Relaxed structures from a DFT study of interstitial C near the interface of nitrided SiO2 on 4H-SiC(11-20)

They can include metastable forms and reference structures, such as a clean host or a free molecule. Learned potentials proposed many of the starting structures, and made any amorphous part.

A periodic cell (C137H8N24O120Si214, charge +2), relaxed in HSE06:
503
Lattice="10.6618 10.0772 0 -10.6618 10.0772 0 0.2082 1.0451 27.3764" pbc="T T T"
Si 0.956 2.863 0.637
Si -8.028 10.226 0.595
Si 2.631 10.261 0.596
C -7.941 12.205 0.566
C 2.714 12.21 0.572
Si 0.941 12.957 0.647
Si -0.728 5.411 0.678
Si -4.479 7.82 0.708
Si 6.216 7.82 0.715
Si 0.919 7.891 0.745
C -4.365 9.692 0.709
C 6.293 9.69 0.707
Si -2.65 10.479 0.727
Si 8.001 10.471 0.715
Si -0.715 15.454 0.68
Si 4.657 5.289 0.756
N -9.653 9.574 0.844
Si -4.39 12.922 0.793
Si 6.234 12.926 0.779
Si 4.552 15.362 0.772
Si 0.943 17.889 0.765
N -4.492 4.6 0.886
N 0.865 4.64 0.918
N -6.044 7.034 0.918
N 4.645 7.034 0.92
N -0.647 7.148 0.916
N 0.995 9.631 0.856
N -2.815 12.221 0.932
N 7.82 12.22 0.907
N -4.415 14.675 0.899
N 0.869 14.715 0.866
N -0.647 17.201 0.909
Si 1.991 5.395 1.978
Si 0.05 0.174 2.131
C -0.003 2.06 2.075
C -1.799 4.662 2.076
C -7.046 9.655 2.131
C 3.62 9.674 2.13
C 0.036 12.206 2.148
C -1.722 14.741 2.134
Si -1.795 2.754 2.159
C 3.64 4.638 2.202
Si -3.567 5.291 2.171
C -3.467 7.174 2.154
C 1.893 7.21 2.188
C 7.208 7.166 2.16
Si -7.019 7.744 2.215
Si -1.698 7.814 2.176
Si 3.681 7.786 2.206
C -1.704 9.702 2.164
C 8.943 9.681 2.151
Si -5.286 10.338 2.206
Si 0.068 10.326 2.182
Si 5.377 10.348 2.205
Si -7.081 12.808 2.191
Si 3.568 12.821 2.205
Si -1.753 12.852 2.19
C 3.568 14.717 2.226
Si 1.807 15.343 2.214
Si -3.479 15.358 2.208
C 1.873 17.225 2.227
Si -1.68 17.857 2.184
C -5.322 12.223 2.256
C 5.335 12.226 2.252
Si 0.844 2.399 3.7
C 0.425 4.259 3.701
Si -1.149 5.319 3.707
Si -4.373 7.802 3.737
Si 6.311 7.802 3.737
C -9.733 9.698 3.737
C -4.379 9.692 3.733
C 0.934 9.678 3.746
C 6.285 9.694 3.731
Si -7.929 10.268 3.711
Si -2.599 10.329 3.74
Si 2.719 10.302 3.716
Si 8.065 10.314 3.733
C -7.985 12.194 3.725
C 2.686 12.195 3.732
C 8.057 12.226 3.748
Si 0.912 12.831 3.732
Si -0.838 15.356 3.733
C -4.391 4.665 3.758
C 1.447 4.985 3.789
Si 4.532 5.294 3.768
C -6.149 7.175 3.772
C -0.84 7.162 3.751
C 4.52 7.188 3.77
Si 0.96 7.796 3.759
C -2.603 12.228 3.76
Si -4.39 12.843 3.771
Si 6.256 12.846 3.764
C -4.365 14.738 3.764
C 0.932 14.721 3.758
Si 4.475 15.352 3.765
C -0.831 17.259 3.755
Si 0.955 17.86 3.757
C 0.017 2.088 5.311
Si -1.758 2.74 5.303
C -1.775 4.642 5.304
C 3.68 4.643 5.321
Si -3.555 5.29 5.314
C -3.492 7.179 5.278
C 1.866 7.24 5.322
C 7.175 7.176 5.279
Si -7.044 7.793 5.298
Si -1.723 7.811 5.302
Si 3.658 7.839 5.304
C -7.049 9.686 5.266
C -1.719 9.689 5.277
C 3.621 9.708 5.268
C 8.931 9.678 5.28
Si -5.267 10.316 5.278
Si 0.056 10.323 5.292
Si 5.401 10.329 5.278
C -5.286 12.213 5.29
C 0.047 12.211 5.28
C 5.379 12.22 5.29
Si -7.061 12.821 5.292
Si -1.724 12.839 5.298
Si 3.593 12.831 5.281
C -1.718 14.728 5.278
C 3.598 14.72 5.294
Si -3.485 15.361 5.3
Si 1.822 15.35 5.292
C 1.84 17.25 5.289
Si -1.714 17.865 5.293
Si 0.042 20.34 5.314
Si 2.022 5.412 5.514
Si 0.949 2.75 6.826
C -4.407 4.65 6.84
C 0.952 4.654 6.815
Si -0.834 5.301 6.824
C -6.16 7.175 6.83
C -0.821 7.186 6.819
C 4.516 7.179 6.835
Si -4.388 7.805 6.822
Si 6.293 7.805 6.823
C -9.712 9.675 6.835
C -4.386 9.691 6.813
C 0.945 9.707 6.835
C 6.275 9.691 6.814
Si -7.939 10.31 6.821
Si -2.609 10.323 6.826
Si 2.724 10.331 6.825
Si 8.049 10.316 6.829
C -7.947 12.21 6.821
C -2.614 12.214 6.83
C 2.715 12.217 6.823
C 8.035 12.211 6.834
Si -4.387 12.836 6.832
Si 0.938 12.838 6.825
Si 6.257 12.839 6.834
C -4.358 14.725 6.839
C 0.942 14.725 6.827
Si -0.829 15.357 6.825
Si 4.48 15.356 6.837
C -0.824 17.251 6.823
Si 0.953 17.862 6.831
Si 4.556 5.284 6.869
Si 0.944 7.838 6.856
C -1.718 4.651 8.348
C -3.489 7.179 8.342
C 7.178 7.178 8.348
C 0.052 2.139 8.351
Si -1.727 2.76 8.37
C 3.613 4.653 8.364
Si -3.5 5.287 8.365
Si 1.837 5.285 8.392
C 1.844 7.178 8.355
Si -7.047 7.8 8.37
Si -1.717 7.805 8.364
Si 3.622 7.808 8.375
C -7.052 9.691 8.356
C -1.717 9.691 8.357
C 3.61 9.693 8.358
C 8.946 9.69 8.357
Si -5.275 10.323 8.354
Si 0.055 10.33 8.383
Si 5.387 10.324 8.356
C -5.282 12.217 8.353
C 0.051 12.217 8.36
C 5.375 12.216 8.356
Si -7.053 12.837 8.374
Si -1.724 12.839 8.374
Si 3.6 12.84 8.372
C -1.714 14.726 8.362
C 3.602 14.727 8.365
Si -3.479 15.363 8.375
Si 1.828 15.355 8.368
C 1.843 17.249 8.354
Si -1.709 17.876 8.361
Si 0.058 20.394 8.379
Si 0.934 2.753 9.905
C 0.937 4.643 9.896
C -4.386 4.654 9.892
Si -0.839 5.279 9.901
Si 4.507 5.286 9.907
C -6.148 7.181 9.898
C -0.819 7.173 9.881
C 4.516 7.182 9.901
Si -4.374 7.804 9.885
Si 0.957 7.802 9.898
Si 6.292 7.805 9.886
C -9.713 9.688 9.918
C -4.382 9.692 9.875
C 0.948 9.689 9.92
C 6.281 9.692 9.876
Si -7.937 10.318 9.91
Si -2.606 10.323 9.901
Si 2.723 10.321 9.912
Si 8.057 10.322 9.9
C -7.95 12.215 9.907
C -2.619 12.216 9.906
C 2.71 12.215 9.91
C 8.044 12.217 9.902
Si -4.393 12.843 9.893
Si 0.932 12.835 9.907
Si 6.266 12.843 9.891
C -4.384 14.732 9.896
C 0.94 14.722 9.896
Si -0.832 15.354 9.905
Si 4.499 15.362 9.898
C -0.817 17.25 9.884
Si 0.959 17.873 9.892
C 0.042 2.13 11.43
C -1.737 4.643 11.435
C 3.62 4.659 11.428
Si -3.51 5.289 11.435
Si 1.837 5.271 11.431
C -3.479 7.185 11.403
C 1.856 7.177 11.405
C 7.184 7.185 11.406
Si -7.027 7.801 11.447
Si -1.695 7.803 11.421
Si 3.636 7.803 11.449
C -7.047 9.699 11.446
C -1.719 9.694 11.433
C 3.615 9.699 11.448
C 8.943 9.694 11.432
Si -5.261 10.327 11.411
Si 5.401 10.327 11.412
C -5.28 12.228 11.414
C 0.041 12.208 11.434
C 5.382 12.228 11.413
C -1.736 14.72 11.44
C 3.622 14.736 11.427
Si 1.837 15.348 11.428
Si -3.507 15.367 11.439
C 1.856 17.254 11.405
Si -1.692 17.879 11.421
Si -1.742 2.748 11.459
Si 0.057 10.313 11.478
Si -7.068 12.844 11.457
Si -1.741 12.826 11.461
Si 3.593 12.845 11.456
Si 0.058 20.387 11.476
Si -0.816 5.287 12.95
C -0.767 7.173 12.94
C -4.364 9.695 12.942
C 6.298 9.696 12.943
C -0.766 17.251 12.942
Si 0.891 2.722 13.001
C 0.931 4.626 12.963
Si 4.484 5.293 12.992
C -6.103 7.175 13.003
C 4.559 7.175 13.004
Si -4.338 7.8 12.964
Si 1 7.793 12.963
Si 6.325 7.801 12.966
Si -7.953 10.34 12.996
Si -2.588 10.302 13.005
Si 2.709 10.341 12.998
Si 8.075 10.302 13.004
C -7.996 12.224 13.027
C -2.642 12.207 13.03
C 2.667 12.225 13.029
C 8.02 12.207 13.027
Si 0.891 12.8 13.003
Si -4.41 12.851 12.972
Si 6.251 12.851 12.97
C -4.394 14.741 13.007
C 0.932 14.704 12.964
C 6.268 14.741 13.005
Si -0.815 15.364 12.952
Si 4.483 15.37 12.989
Si 1.001 17.869 12.962
C 0.954 9.681 13.069
C 0.954 19.758 13.068
N 2.022 7.107 14.216
N -5.441 12.22 14.236
N 5.222 12.221 14.235
N 2.022 17.185 14.216
N -0.089 2.005 14.303
N 3.49 4.627 14.293
N -3.329 7.14 14.251
N -1.646 9.58 14.33
N 9.016 9.58 14.33
N -0.089 12.082 14.306
N 3.491 14.705 14.293
N -3.329 17.217 14.253
Si 1.884 5.375 14.396
Si -1.721 7.819 14.419
Si -5.313 10.46 14.363
Si 5.35 10.461 14.363
Si 1.884 15.453 14.396
Si -1.72 17.896 14.419
Si -1.667 2.77 14.523
C -1.66 4.673 14.53
Si -3.416 5.385 14.454
Si -7.07 7.826 14.468
Si 3.592 7.826 14.469
C -7.009 9.691 14.466
C 3.653 9.691 14.468
Si -1.667 12.848 14.526
Si -7.017 12.954 14.46
Si 3.645 12.956 14.46
C -1.66 14.75 14.533
Si -3.415 15.462 14.456
Si -0.062 10.333 14.559
Si -0.062 20.41 14.558
H -7.518 10.045 15.372
H 3.145 10.046 15.373
O -4.317 10.121 15.576
O 6.345 10.125 15.575
O 0.919 5.163 15.706
O -1.014 7.114 15.723
O 0.919 15.242 15.707
O -1.014 17.193 15.724
O -4.198 4.944 15.793
H -2.245 12.352 15.791
H 8.416 12.352 15.788
O -4.199 15.021 15.794
Si -0.679 5.508 15.902
O -6.488 7.326 15.894
O 4.174 7.324 15.894
Si -0.678 15.587 15.903
O -7.511 12.605 15.984
O 3.154 12.606 15.985
O 0.442 9.906 16.072
O 0.44 19.987 16.073
O 4.158 4.681 17.105
O 4.158 14.76 17.105
Si -4.281 10.017 17.159
Si 6.381 10.019 17.159
Si -4.926 15.131 17.215
Si 5.737 15.132 17.214
O -1.114 5.071 17.393
Si -6.035 7.596 17.419
Si 4.627 7.597 17.419
Si -7.323 13.402 17.404
Si 3.339 13.403 17.404
O -1.117 15.152 17.394
O -5.543 9.122 17.605
O 5.119 9.122 17.603
O -2.911 9.33 17.597
O 7.75 9.332 17.595
Si 0.529 9.976 17.709
Si 0.528 20.051 17.71
O -4.831 6.569 17.75
O 5.829 6.568 17.752
O -4.257 11.491 17.764
O 6.402 11.491 17.766
O 0.407 1.444 18.119
O 1.906 3.575 18.072
O 0.403 11.525 18.111
O 1.905 13.655 18.07
O -4.254 14.079 18.229
O 6.409 14.08 18.228
O -8.722 9.418 18.265
O 1.942 9.425 18.267
O 3.416 7.334 18.449
O -6.438 12.588 18.495
O 4.224 12.593 18.499
O 3.417 17.407 18.451
O -0.597 9.163 18.553
O -0.599 19.238 18.552
Si -4.832 12.649 18.7
Si 5.831 12.652 18.702
Si 0.945 2.666 19.003
Si -0.788 5.025 18.974
Si -2.144 9.289 19.009
Si 8.516 9.288 19.008
Si 0.941 12.746 18.998
Si -0.793 15.104 18.975
O 0.437 6.035 19.315
Si -7.927 8.494 19.335
Si 2.738 8.499 19.334
O 0.431 16.114 19.317
O -0.346 3.538 19.417
O -0.35 13.616 19.414
O -2.762 8.029 19.804
O -2.768 18.106 19.801
O -2.043 5.496 19.89
O -2.404 10.594 19.942
O 8.256 10.592 19.942
O -2.048 15.573 19.892
O -6.727 9.295 20.058
O 3.939 9.297 20.058
O -4.356 12.416 20.209
O 6.31 12.421 20.21
O 1.793 12.249 20.273
O -8.864 12.251 20.281
O 1.787 7.896 20.498
O 1.784 17.971 20.5
Si 0.664 6.775 20.738
Si 0.657 16.853 20.741
Si -2.223 6.86 20.761
Si -2.23 16.939 20.761
Si -3.465 11.291 20.952
Si 7.199 11.293 20.953
O -0.756 7.382 21.236
O -0.763 17.465 21.235
O -4.529 10.16 21.443
O 6.131 10.168 21.448
Si -6.106 9.777 21.46
Si 4.553 9.785 21.462
Si -8.314 11.912 21.741
Si 2.338 11.914 21.736
O -6.932 11.106 21.826
O 3.724 11.113 21.822
O 1.043 5.701 21.898
O 1.029 15.779 21.901
O -3.188 6.617 22.026
O -3.199 16.698 22.025
O -2.624 12.046 22.117
O 8.048 12.046 22.114
O -6.348 8.59 22.534
O 4.306 8.603 22.539
O -9.487 11.059 22.479
O 1.165 11.055 22.467
O -7.997 13.236 22.627
O 2.648 13.238 22.621
O -0.981 4.12 22.659
O -0.992 14.193 22.658
Si -2.337 3.276 23.033
Si -2.35 13.355 23.034
O -3.669 14.3 22.95
O 7.005 14.296 22.951
Si 0.189 5.152 23.158
Si 0.175 15.227 23.161
Si -3.813 5.798 23.284
Si -3.824 15.88 23.284
O -5.345 6.311 23.556
O 5.305 6.321 23.555
Si -5.714 7.885 23.829
Si 4.938 7.894 23.833
O -0.456 6.367 23.985
O -0.476 16.435 23.988
O -4.261 8.529 24.064
O 6.387 8.542 24.074
Si -9.633 10.847 24.069
Si 1.012 10.849 24.057
Si 2.323 3.387 24.184
O 1.209 4.535 24.242
Si 2.309 13.464 24.181
O 1.196 14.61 24.241
O -0.532 10.724 24.446
O -8.757 9.588 24.533
O 1.89 9.591 24.526
O 10.146 10.722 24.456
O -2.097 12.858 24.565
O 8.582 12.856 24.562
O -2.955 5.988 24.662
O -2.975 16.071 24.664
O -8.999 12.135 24.824
O 1.647 12.132 24.814
O -3.104 10.517 25.04
O 7.569 10.518 25.041
Si -1.552 6.662 25.103
O -6.647 8.226 25.127
O 3.999 8.23 25.131
O -1.77 8.258 25.072
O -7.062 13.828 25.097
O 3.586 13.817 25.091
Si -1.565 16.731 25.113
O -1.772 18.331 25.061
Si -3.228 8.929 25.203
Si 7.438 8.929 25.201
Si -1.776 11.413 25.191
Si 8.898 11.411 25.19
Si -7.808 9.162 25.76
Si 2.842 9.18 25.753
O -1.096 6.132 26.578
O -3.755 8.399 26.633
O 6.918 8.399 26.634
O -7.268 10.477 26.622
O 3.378 10.486 26.626
Si -6.61 14.071 26.614
Si 4.021 14.072 26.614
O -1.134 16.198 26.587
H 0.413 3.671 26.773
O 1.878 8.378 26.794
O -1.5 11.406 26.783
O 9.169 11.415 26.784
O 5.569 13.547 26.836
O -5.067 13.551 26.847
H 0.403 13.69 26.793
O 4.079 15.696 26.849
O 1.905 18.428 26.796
O 4.124 5.622 26.861
H -4.691 11.085 27.193
H 5.96 11.072 27.191

A periodic cell (C137H8N24O120Si214, charge +1, net moment 1 μB), relaxed in HSE06:
503
Lattice="10.6618 10.0772 0 -10.6618 10.0772 0 0.2082 1.0451 27.3764" pbc="T T T"
N 4.407 6.518 0.222
Si 0.954 2.857 0.642
Si 4.527 4.87 0.634
Si -8.05 10.172 0.639
Si 2.613 10.28 0.621
C -7.957 12.088 0.584
C 2.721 12.224 0.582
Si -0.708 5.383 0.701
Si -4.454 7.791 0.737
Si 6.44 8.056 0.722
C -4.348 9.654 0.731
C 6.379 9.863 0.719
Si -2.629 10.427 0.743
Si 8.087 10.588 0.731
Si 0.943 12.963 0.656
Si -0.722 15.455 0.678
Si 0.92 7.857 0.788
Si -4.382 12.787 0.787
Si 6.277 12.963 0.805
Si 4.589 15.366 0.806
Si 0.931 17.89 0.788
N -4.448 4.626 0.926
N 0.88 4.63 0.86
N -6.032 7.032 0.935
N -0.648 7.132 0.929
C 4.637 7.489 0.914
N -9.676 9.566 0.882
N 1.002 9.615 0.881
N -2.789 12.168 0.932
N 7.888 12.308 0.922
N -4.467 14.546 0.854
N 0.863 14.72 0.868
N -0.66 17.201 0.916
C 0.045 2.124 2.145
C 7.194 7.17 2.149
C -1.753 14.734 2.108
Si -3.531 15.322 2.15
Si 0.082 0.229 2.197
Si -1.734 2.809 2.21
C 3.569 4.577 2.181
C -1.716 4.686 2.154
Si -3.493 5.289 2.229
Si 1.816 5.262 2.202
C -3.45 7.166 2.183
C 1.856 7.166 2.245
Si -7.013 7.729 2.235
Si -1.679 7.787 2.211
C -7.046 9.622 2.155
C -1.69 9.684 2.182
C 8.965 9.713 2.16
C 3.593 9.776 2.186
Si -5.286 10.293 2.224
Si 0.072 10.321 2.202
Si 5.387 10.403 2.232
C 0.04 12.208 2.154
Si -7.095 12.736 2.209
Si -1.753 12.837 2.189
Si 3.578 12.839 2.225
C 3.576 14.725 2.24
Si 1.808 15.346 2.219
C 1.872 17.218 2.236
Si -1.664 17.878 2.195
C -5.322 12.171 2.263
C 5.352 12.263 2.269
Si 3.526 7.934 2.382
Si 0.919 2.747 3.733
Si -0.834 5.289 3.748
Si 4.485 5.255 3.725
Si 6.298 7.811 3.739
C 6.285 9.701 3.733
Si -7.945 10.272 3.732
Si -2.596 10.317 3.749
Si 8.073 10.337 3.743
C -7.975 12.171 3.741
Si 0.905 12.844 3.743
C -4.39 14.735 3.728
Si -0.859 15.358 3.722
C 0.942 4.645 3.752
C -4.375 4.668 3.782
C -6.142 7.167 3.788
C -0.834 7.185 3.778
C 4.517 7.175 3.752
Si -4.361 7.788 3.756
Si 0.935 7.804 3.787
C -9.726 9.678 3.758
C -4.374 9.676 3.75
C 0.936 9.699 3.765
Si 2.696 10.361 3.762
C -2.604 12.222 3.759
C 2.682 12.236 3.757
C 8.065 12.237 3.763
Si -4.397 12.828 3.765
Si 6.275 12.862 3.787
C 0.917 14.729 3.757
Si 4.493 15.351 3.783
C -0.839 17.261 3.756
Si 0.957 17.863 3.766
Si 0.058 0.239 5.295
C 0.048 2.133 5.28
Si -1.722 2.764 5.304
C 3.603 4.64 5.266
C -1.72 4.652 5.285
Si -3.495 5.287 5.31
Si 1.826 5.272 5.289
C -3.485 7.176 5.295
C 1.841 7.173 5.296
C 7.168 7.179 5.267
Si -7.042 7.791 5.307
Si -1.717 7.803 5.308
Si 3.611 7.803 5.31
C -7.048 9.679 5.278
C -1.721 9.69 5.291
C 3.611 9.694 5.274
C 8.941 9.691 5.28
Si -5.27 10.311 5.286
Si 0.05 10.324 5.304
Si 5.392 10.326 5.286
C -5.284 12.209 5.29
C 0.04 12.215 5.287
C 5.377 12.218 5.299
Si -7.064 12.821 5.278
Si -1.732 12.839 5.298
Si 3.597 12.845 5.298
C -1.736 14.729 5.267
C 3.599 14.726 5.305
Si -3.507 15.36 5.276
Si 1.819 15.353 5.295
C 1.839 17.247 5.295
Si -1.717 17.88 5.291
Si 0.94 2.757 6.822
C 0.943 4.646 6.823
C -4.389 4.651 6.836
Si -0.83 5.282 6.827
Si 4.494 5.275 6.814
C -6.157 7.174 6.839
C -0.823 7.176 6.831
C 4.505 7.173 6.823
Si -4.383 7.8 6.827
Si 0.948 7.8 6.834
Si 6.279 7.802 6.813
C -9.717 9.686 6.831
C -4.387 9.688 6.821
C 0.945 9.689 6.835
C 6.276 9.689 6.813
Si -7.942 10.316 6.822
Si -2.612 10.322 6.829
Si 2.718 10.322 6.83
Si 8.053 10.323 6.824
C -7.947 12.211 6.819
C -2.62 12.216 6.831
C 2.711 12.213 6.83
C 8.045 12.216 6.833
Si -4.395 12.838 6.825
Si 0.934 12.837 6.827
Si 6.269 12.841 6.835
C -4.392 14.728 6.811
C 0.934 14.724 6.825
Si -0.839 15.359 6.815
Si 4.496 15.358 6.838
C -0.83 17.253 6.818
Si 0.948 17.875 6.827
C 3.606 4.649 8.348
C 7.17 7.175 8.337
C 0.05 2.134 8.356
Si -1.726 2.759 8.372
C -1.723 4.648 8.36
Si -3.497 5.283 8.367
Si 1.831 5.279 8.359
C -3.488 7.176 8.351
C 1.842 7.173 8.353
Si -7.048 7.8 8.37
Si -1.715 7.799 8.363
Si 3.614 7.8 8.367
C -7.054 9.69 8.36
C -1.719 9.688 8.361
C 3.61 9.689 8.36
C 8.943 9.688 8.355
Si -5.277 10.322 8.354
Si 0.055 10.319 8.379
Si 5.386 10.323 8.353
C -5.285 12.216 8.351
C 0.047 12.211 8.36
C 5.377 12.215 8.357
Si -7.059 12.836 8.363
Si -1.729 12.836 8.369
Si 3.602 12.838 8.373
C -1.727 14.725 8.35
C 3.603 14.726 8.364
Si -3.5 15.36 8.351
Si 1.827 15.357 8.361
C 1.839 17.251 8.351
Si -1.716 17.876 8.354
Si 0.057 20.395 8.374
Si 0.932 2.754 9.899
C 0.939 4.643 9.889
C -4.389 4.652 9.896
Si -0.837 5.276 9.9
Si 4.499 5.282 9.886
C -6.15 7.179 9.9
C -0.819 7.171 9.886
C 4.513 7.178 9.894
Si -4.375 7.802 9.884
Si 0.957 7.796 9.89
Si 6.288 7.802 9.877
C -9.715 9.685 9.917
C -4.384 9.69 9.878
C 0.948 9.685 9.921
C 6.279 9.689 9.874
Si -7.94 10.317 9.907
Si -2.607 10.32 9.9
Si 2.722 10.317 9.91
Si 8.055 10.32 9.896
C -7.952 12.213 9.905
C -2.622 12.214 9.904
C 2.709 12.212 9.912
C 8.041 12.213 9.906
Si -4.397 12.841 9.885
Si 0.93 12.832 9.902
Si 6.265 12.842 9.89
C -4.39 14.73 9.884
C 0.936 14.72 9.89
Si -0.84 15.353 9.893
Si 4.498 15.36 9.897
C -0.822 17.248 9.879
Si 0.955 17.873 9.886
C 0.041 2.129 11.43
C -1.738 4.641 11.44
C 3.619 4.657 11.419
Si -3.51 5.287 11.434
Si 1.834 5.268 11.42
C -3.48 7.183 11.406
C 1.854 7.175 11.404
C 7.181 7.182 11.399
Si -7.029 7.799 11.443
Si -1.694 7.8 11.419
Si 3.634 7.799 11.441
C -7.049 9.697 11.446
C -1.72 9.692 11.434
C 3.614 9.696 11.447
C 8.942 9.692 11.431
Si -5.263 10.325 11.409
Si 5.399 10.325 11.407
C -5.282 12.226 11.411
C 0.04 12.206 11.432
C 5.38 12.225 11.415
Si -7.07 12.842 11.448
C -1.74 14.718 11.433
C 3.618 14.734 11.427
Si 1.833 15.345 11.421
Si -3.511 15.364 11.425
C 1.853 17.252 11.402
Si -1.695 17.877 11.414
Si -1.742 2.747 11.457
Si 0.056 10.309 11.474
Si -1.743 12.824 11.455
Si 3.592 12.842 11.454
Si 0.056 20.386 11.469
Si -0.815 5.284 12.949
C -0.766 7.171 12.942
C -4.365 9.693 12.943
C 6.297 9.693 12.94
Si -0.819 15.361 12.943
C -0.769 17.248 12.937
Si 0.89 2.719 12.997
C 0.931 4.624 12.96
Si 4.482 5.29 12.98
C -6.104 7.173 13.001
C 4.558 7.172 12.999
Si -4.338 7.798 12.963
Si 1 7.79 12.959
Si 6.323 7.797 12.958
Si -7.954 10.338 12.992
Si -2.588 10.3 13.002
Si 2.708 10.338 12.995
Si 8.073 10.3 12.999
C -7.997 12.222 13.024
C -2.644 12.204 13.027
C 2.664 12.222 13.029
C 8.019 12.205 13.029
Si -4.412 12.848 12.965
Si 0.888 12.798 12.998
Si 6.251 12.849 12.969
C -4.396 14.738 12.999
C 0.928 14.702 12.96
C 6.267 14.739 13.007
Si 4.481 15.368 12.987
Si 0.999 17.866 12.956
C 0.953 9.678 13.069
C 0.953 19.754 13.063
N 2.021 7.105 14.215
N -5.441 12.219 14.235
N 5.22 12.22 14.236
N -3.333 17.214 14.248
N 2.019 17.183 14.214
N -0.088 1.999 14.304
N 3.491 4.625 14.288
N -3.329 7.139 14.252
N -1.647 9.579 14.332
N 9.014 9.577 14.328
N -0.091 12.082 14.304
N 3.487 14.703 14.294
Si 1.885 5.373 14.389
Si -1.72 7.818 14.417
Si -5.314 10.458 14.36
Si 5.348 10.46 14.357
Si -3.42 15.459 14.447
Si 1.88 15.451 14.391
Si -1.724 17.893 14.412
Si -1.666 2.767 14.522
C -1.658 4.671 14.536
Si -3.414 5.385 14.451
Si -7.072 7.824 14.46
Si 3.592 7.823 14.462
C -7.011 9.689 14.465
C 3.653 9.688 14.466
Si -1.67 12.846 14.519
Si -7.018 12.953 14.452
Si 3.643 12.954 14.458
C -1.665 14.748 14.527
Si -0.062 20.403 14.548
Si -0.063 10.334 14.554
H -7.52 10.043 15.37
H 3.145 10.042 15.372
O -4.319 10.124 15.577
O 6.346 10.131 15.572
O 0.923 5.163 15.705
O -1.013 7.115 15.725
O 0.913 15.241 15.704
O -1.02 17.19 15.721
O -4.193 4.95 15.795
H 8.419 12.349 15.79
H -2.247 12.352 15.787
O -4.203 15.018 15.789
Si -0.673 5.51 15.904
O -6.482 7.322 15.884
O 4.172 7.323 15.892
Si -0.684 15.584 15.895
O -7.511 12.603 15.98
O 3.156 12.606 15.988
O 0.442 9.919 16.074
O 0.447 19.962 16.059
O 4.152 4.678 17.109
O 4.163 14.764 17.104
Si -4.283 10.015 17.158
Si 6.384 10.023 17.153
Si -4.93 15.127 17.209
Si 5.74 15.138 17.212
O -1.092 5.087 17.407
Si -6.04 7.597 17.409
Si 4.631 7.597 17.413
Si -7.326 13.395 17.399
Si 3.344 13.408 17.402
O -1.126 15.149 17.389
O -5.547 9.122 17.602
O 5.128 9.121 17.599
O -2.914 9.33 17.603
O 7.756 9.339 17.588
O 5.828 6.564 17.748
Si 0.536 9.99 17.708
Si 0.523 20.044 17.693
O -4.837 6.574 17.756
O -4.257 11.487 17.77
O 6.403 11.492 17.769
O 0.37 1.444 18.07
O 1.903 3.558 18.073
O 0.417 11.536 18.124
O 1.912 13.668 18.071
O -4.259 14.076 18.227
O 6.415 14.087 18.226
O -8.725 9.437 18.276
O 1.949 9.435 18.262
O 3.398 17.407 18.425
O 3.425 7.344 18.454
O -6.441 12.583 18.493
O 4.23 12.601 18.502
O -0.596 19.227 18.546
O -0.592 9.181 18.553
Si -4.836 12.647 18.701
Si 5.837 12.659 18.7
Si 0.928 2.64 18.979
Si -0.767 5.028 18.987
Si -2.139 9.298 19.011
Si 8.52 9.29 19
Si 0.951 12.762 19.004
Si -0.799 15.11 18.968
O 0.465 6.022 19.347
Si -7.93 8.49 19.327
Si 2.751 8.517 19.332
O 0.421 16.126 19.304
O -0.343 3.529 19.417
O -0.346 13.627 19.416
O -2.738 8.031 19.806
O -2.772 18.112 19.796
O -2.02 5.5 19.906
O -2.409 10.598 19.948
O 8.269 10.596 19.933
O -2.051 15.578 19.893
O 3.953 9.325 20.047
O -6.712 9.259 20.053
O -8.897 12.157 20.238
O -4.365 12.415 20.212
O 6.328 12.434 20.206
O 1.808 12.284 20.284
O 1.8 7.919 20.498
O 1.784 17.965 20.494
Si 0.649 16.854 20.733
Si 0.691 6.786 20.759
Si -2.2 6.869 20.771
Si -2.233 16.947 20.759
Si 7.226 11.312 20.947
Si -3.474 11.29 20.958
O -0.767 17.474 21.229
O -0.734 7.387 21.25
O -4.535 10.155 21.447
Si -6.106 9.745 21.461
Si 4.571 9.809 21.451
O 6.151 10.193 21.452
Si -8.365 11.822 21.706
Si 2.356 11.941 21.745
O -6.959 11.06 21.816
O 3.739 11.132 21.818
O 1.097 5.745 21.935
O 1.01 15.766 21.884
O -3.175 6.642 22.03
O -3.203 16.714 22.025
O -2.641 12.048 22.127
O 8.1 12.069 22.088
O -9.521 10.94 22.433
O -6.337 8.559 22.534
O 4.323 8.617 22.515
O 1.178 11.086 22.469
O -8.092 13.16 22.577
O 2.677 13.255 22.64
O -0.892 4.121 22.676
O -0.988 14.166 22.683
O -3.671 14.315 22.942
O 7.068 14.312 22.918
Si -2.272 3.296 23.014
Si -2.365 13.353 23.051
Si 0.269 5.162 23.2
Si 0.174 15.219 23.16
Si -3.787 5.804 23.283
Si -3.832 15.893 23.281
O 5.296 6.338 23.546
O -5.33 6.29 23.558
Si -5.718 7.861 23.844
Si 4.915 7.908 23.827
O -0.409 6.344 24.042
Si -9.699 10.772 24.028
O -0.491 16.429 23.97
O -4.273 8.51 24.092
O 6.352 8.557 24.12
Si 0.993 10.89 24.057
Si 2.302 3.284 24.152
Si 2.328 13.487 24.199
O 1.219 14.639 24.238
O 1.341 4.562 24.254
O 10.079 10.644 24.405
O -0.557 10.769 24.41
O -8.782 9.56 24.536
O 1.849 9.626 24.543
O 8.626 12.873 24.543
O -2.148 12.86 24.587
O -2.933 5.982 24.658
O -2.99 16.083 24.664
O -9.168 12.108 24.762
O 1.64 12.163 24.822
O -3.117 10.499 25.04
O 7.555 10.56 25.023
O -7.014 13.442 25.038
O -1.778 18.34 25
Si -1.537 6.654 25.13
O -6.675 8.202 25.123
O -1.764 8.251 25.06
O 3.939 8.251 25.09
O 3.603 13.829 25.115
Si -1.573 16.742 25.098
Si -3.226 8.91 25.221
Si 7.456 8.971 25.18
Si -1.801 11.41 25.197
Si 8.905 11.425 25.175
Si -7.834 9.141 25.769
Si 2.799 9.197 25.76
O -1.131 6.127 26.609
O -7.297 10.453 26.633
Si -6.611 13.715 26.568
Si 4.049 14.086 26.64
O -1.136 16.226 26.572
O 4.068 5.252 26.716
O -3.734 8.377 26.654
O 7.026 8.503 26.667
O 3.386 10.471 26.664
H 0.422 3.61 26.781
O 1.866 8.387 26.807
O -1.497 11.364 26.781
O 9.195 11.452 26.764
H 0.411 13.689 26.8
O 1.873 18.421 26.806
O -5.038 13.311 26.855
O 5.601 13.572 26.861
O 4.117 15.708 26.872
H -4.671 11.034 27.212
H 6.047 11.203 27.189
